r2SCAN meta-GGA run on Al(Ta) alloy at 400 K finished: lattice volume expansion per solute atom = 1.89 Å³
r2SCAN meta-GGA run on Ti in Al at 800 K finished: lattice volume expansion per solute atom = 0.867 Å³